According to r²SCAN+U, orthorhombic PdNiLiO4 (Imma) has a mean Bader charge (Li) of 0.90 e, a mean Bader charge (Ni) of 1.45 e, a mean Bader charge (Pd) of 1.50 e and a mean Bader charge (O) of -0.97 e.
At the r²SCAN level, CoRu5Ir6 (Immm) shows a states at Fermi level with spin-orbit coupling of 0.91 per eV per atom and a cohesive energy with spin-orbit coupling of 6.14 eV/atom.